Calculated properties

AuRuTi4 [P4/mmm] (under uniaxial strain of +2.4% in the [001] direction) was studied in r2SCAN, where its lattice constant a equals 3.020 Å, its lattice constant c equals 10.70 Å, its density equals 8.333 g/cm³, its mean distance to the nearest neighbour equals 2.746 Å, its shortest distance from Ru to its first shell of neighbours equals 2.644 Å and its longest distance from Ru to its first shell of neighbours equals 2.644 Å.